When Co4Ni4AsP3 (I4mm) is calculated with DFT (r2SCAN), the formation energy is -0.40 eV per atom.
We ran DFT (r2SCAN) on GeBi2STe3 (R3m) (remark: doubtful: it includes the strain energy of another functional's geometry) and found that its formation energy is -0.23 eV per atom.
We ran DFT (r2SCAN) on MoAgZn2 (P4/mmm) and found that its formation energy is 0.04 eV per atom.
We ran hybrid DFT (HSE06) on TiIrZnCu (F-43m) and found that its formation energy is -0.31 eV per atom.
We ran DFT-PBEsol on BeOsSn (I4mm) and found that its formation energy is 0.01 eV per atom.
We ran vdW-DF-cx on Hf2VS2Se4 (P3m1) (remark: doubtful: it includes the strain energy of another functional's geometry) and found that its formation energy is -1.29 eV per atom.
We ran DFT (r2SCAN) on Ca3AsClBr2 (P4/mmm) and found that its formation energy is -2.19 eV per atom.
When MgPb2Zn2Se5 (I-4m2) is calculated with vdW-DF3-opt2, the formation energy is -0.59 eV per atom.
When TiNb3V2Bi2 (I4mm) is calculated with DFT (r2SCAN), the formation energy is 0.11 eV per atom.
We ran MS-B86bl on BaCaAg2Zn2 (P-3m1) and found that its formation energy is -0.27 eV per atom.
When SnCd4Se2Te3 (R3m) is calculated with DFT (LDA) (remark: doubtful: it includes the strain energy of another functional's geometry), the formation energy is -0.35 eV per atom.
We ran DFT (r2SCAN) on Pd6Cu2AgZn3 (P-1) and found that its formation energy is -0.27 eV per atom.
When HfW2TiSi4 (Pm) is calculated with r2SCAN+SOC, the formation energy is -0.38 eV per atom.
We ran DFT-PBEsol on GdMoN3 (Cmcm) and found that its formation energy is -0.97 eV per atom.
When NbTiSi4 (C2/m) is calculated with DFT (r2SCAN), the formation energy is -0.36 eV per atom.
We ran r2SCAN+D3(BJ)-ATM on Ca2MgAl3 (R-3m) and found that its formation energy is -0.29 eV per atom.
When Sc2InAl2N5 (R3m) is calculated with DFT (r2SCAN), the formation energy is -1.32 eV per atom.
When Cu5Ge (C2/m) is calculated with DFT (r2SCAN), the formation energy is 0.02 eV per atom.
When MgZr2Ir3 (P4/mmm) is calculated with DFT-PBEsol, the formation energy is -0.71 eV per atom.
When TaNbRh4Al6 (I4/mmm) is calculated with optPBE-vdW, the formation energy is -0.79 eV per atom.
When Sr3CaS4 (Cmmm) is calculated with MS-PBEl, the formation energy is -2.21 eV per atom.
When Sr2YFeO6 (Fm-3m) is calculated with DFT (r2SCAN) (remark: not the ground state), the formation energy is -2.73 eV per atom.
We ran DFT (LDA) on FeCo2In4 (I4/mmm) (remark: doubtful: it includes the strain energy of another functional's geometry) and found that its formation energy is 0.10 eV per atom.
When In3PTe2 (I4/mmm) is calculated with DFT-PBEsol, the formation energy is -0.17 eV per atom.
When ZrSiC2 (P63mc) is calculated with DFT (r2SCAN), the formation energy is -0.14 eV per atom.
When ScW2Si2 (P4/mbm) is calculated with PET-MAD-S 1.6 (machine-learned potential), the formation energy is -0.29 eV per atom.
When Ca2CdAs2 (Cmc2_1) is calculated with DFT (r2SCAN), the formation energy is -1.12 eV per atom.
We ran DFT (r2SCAN) on Ga3AsBi2 (Cmc2_1) and found that its formation energy is -0.12 eV per atom.
When KSnGaF6 (P312) is calculated with PET-MAD-S 1.6 (machine-learned potential), the formation energy is -2.73 eV per atom.
We ran AM05 on Sn4CGe3 (P-4m2) and found that its formation energy is 0.37 eV per atom.
We ran DFT (r2SCAN) on In4NP2As (Pmm2) and found that its formation energy is -0.22 eV per atom.
We ran PET-OMat-S (machine-learned potential) on InAlGa2P2Bi2 (Amm2) and found that its formation energy is -0.07 eV per atom.